Computed values

PET-OMat-S (machine-learned potential) gives cubic AlMoNiRu (space group F$\bar{4}$3m, #216) a lowest optical phonon at the zone centre (negative if imaginary) of 109.4 cm⁻¹. r²SCAN gives tetragonal CuSi$_2$Ta (space group P4/nmm, #129) (in the HfCuSi$_2$ lattice) a lowest optical phonon at the zone centre (negative if imaginary) of 91.47 cm⁻¹. PBEsol predicts that InScGe2O7 (space group C2) has a lowest optical phonon at the zone centre (negative if imaginary) of 13.46 cm⁻¹, a mean electronic relative permittivity of 3.937 and a long-wavelength refractive index (mean over directions) of 1.984. r²SCAN gives orthorhombic Al$_6$As$_5$P (space group C222, #21) a lowest optical phonon at the zone centre (negative if imaginary) of 100.5 cm⁻¹, a mean lattice thermal conductivity at 300 K of 53.84 W/(m K) and a mean lattice thermal conductivity at 300 K with a single isotope of each element of 53.84 W/(m K).